DFT (r2SCAN) run on FeSi-type ruthenium monosilicide finished: density = 8.24 g/cm^3, E_hull (compound itself excluded from the hull) = -77 meV atom⁻¹, cohesive energy per atom = 6.13 eV/atom; vs observed: density = 8.25 g/cm³ (FeSi type)
DFT (r2SCAN) run on Ga₃AgAs₂Se₂ (space group P4̄m2, No. 115) finished: G-modulus = 28 GPa, Young's modulus (Y) = 74 GPa
DFT (r2SCAN) run on MnNa₂GeS₄(1 0 0) surface (space group I4̄, No. 82) finished: ionization potential = 5.90 eV
DFT (r2SCAN) run on KNaZn3O4 (space group Cm), (100) surface finished: specific surface energy = 0.70 J/m^2
PET-OMat corrected by r2SCAN+U, by classical dynamics run on Co3(AsO4)2 (space group P21/c) finished: mean linear thermal expansion coefficient from 300 to 1200 K by molecular dynamics with a DFT-corrected potential = 13.1 ppm/K
DFT (r2SCAN) run on FeMoTa₄(1 0 2) surface (space group P4/mmm, No. 123) finished: vacuum work function = 4.20 eV
r2SCAN+DMFT at 600 K, paramagnetic run on RuTiBiO₆ (space group P312, No. 149) finished: max. local √⟨m_z²⟩ (DMFT) = 2.65 Bohr magnetons, largest long-lived local moment along one axis in paramagnetic DMFT = 2.33 Bohr magnetons
DFT (r2SCAN) run on RhNiNb₆ (space group Pm3̄, No. 200) finished: formation enthalpy = -0.19 eV/atom